Computed values

Task: estimate the GFN1-xTB (tight binding) result for S3 Se5 W4 [P3m1] (+1% (0001) biaxial strain).
Answer: hole mass (harmonic mean over directions) 0.677 m_e, energy relative to the unstrained cell 2.370 meV/atom and mean in-plane stress, positive in tension 2.069 GPa

Task: estimate the PBEsol+D3(BJ) result for the gallium aluminum oxide Ga3AlO6 [Cm] (+2% [010] uniaxial strain) (remark: doubtful).
Answer: hole mass (harmonic mean over directions) 3.527 m_e

Q: What does DFT-PBE give for the silver lithium copper sulfide AgLi2CuS2 [P-6m2] (remark: doubtful: the gap is so narrow that the bands may be inverted)?
A: The hole mass (harmonic mean over directions) is 0.164 m_e.

Task: estimate the DFT-PBEsol result for the tin scandium tantalum oxide Sn2ScTaO6 [Fm-3m] (at 5 GPa).
Answer: hole mass (harmonic mean over directions) 0.356 m_e

Q: What does DFT-r2SCAN give for rutile-type NiF2?
A: The hole mass (harmonic mean over directions) is 6.117 m_e and the largest spin moment on one atom is 1.704 μB.
In experiments on it, the ordered moment is 2 μB (tetragonal, for Ni, 23 K).

Task: estimate the revTPSS result for Al7 As4 Sb3 [R3m] (+1% (0001) biaxial strain).
Answer: hole mass (harmonic mean over directions) 0.270 m_e

Q: What does DFT (LDA) give for SrCaZrTiO6 [P-42c] (+1% uniaxial strain along [001])?
A: The hole mass (harmonic mean over directions) is 1.056 m_e, the energy relative to the unstrained cell is 1.187 meV/atom and the uniaxial stress, positive in tension is 3.186 GPa.

Task: estimate the DFT-r2SCAN result for O4 Si1 Sn1 [P2].
Answer: hole mass (harmonic mean over directions) 5.252 m_e